formula	space group	theory	B0 [GPa]
PdNi2ZnCd2	I4mm	GGA-PBEsol	146
AlNbO4	P21/c	SevenNet-0 (machine-learned potential)	206
ordered TaW0.5Mo0.5	P4mm	PET-MAD-S 1.6 (machine-learned potential)	177
AlBr5Cs2	P4/mmm	PBEsol+D3(BJ)	18
CNTaV	P31m	GGA-PBEsol	287
Mo2Si6W	C222	PET-OMAD-S (machine-learned potential)	206
IO6RbSr2	R-3	GGA-PBEsol	55
CsGeSb	P3m1	WC	29
NaAlGe	F-43m	GGA-PBEsol	48
FeMn2Pb	P4/mmm	GGA-PBEsol	103
Y2CuIn	Fm-3m	PET-OMat-S (machine-learned potential)	62
Ba2S3Y	P-3m1	PET-OMat-S (machine-learned potential)	53
Al3PtRhRu	Amm2	GGA-PBEsol	180
C4Nb2TaW	Cm	PET-OMat-S (machine-learned potential)	296
Al2As5Ga4Sb	P3m1	PET-OMat-S (machine-learned potential)	57
Au2Pd3Ti	Cmmm	EAM (force field)	156
Pt2Si2TiZr	P-4m2	GGA-PBEsol	173
AlV4Zn5	P1	GGA-PBEsol	137
AlAs3BIn	Cm	PET-OMAD-S (machine-learned potential)	75
AgCu2Rh	Pmm2	GGA-PBEsol	175
ordered SnS1.75Te0.25	R3m	GGA-PBEsol	39
AlCu2S3ScSe	P1	PET-MAD-S 1.6 (machine-learned potential)	74
LuIrCoIn	F-43m	HSE06 hybrid DFT	155
Ba3InO	Pm-3m	SevenNet-l3i5 (machine-learned potential)	27
CsRbSc2Te4	P-6m2	DFT-LDA	36
CsH3Na2	Immm	GGA-PBEsol	17
HgSnGaF6	P3	rVV10	29
GaZr5	P4/mmm	MACE-MPA-0 (machine-learned potential)	95
KRhSe2	R3m	PET-OMAD-S (machine-learned potential)	56
ordered PtI0.75Br1.25	P1	GGA-PBEsol	11
Ag2HgSe4Sn	I-42m	PET-MAD-S 1.6 (machine-learned potential)	47
In7P2Sb5	R3m	GGA-PBEsol	47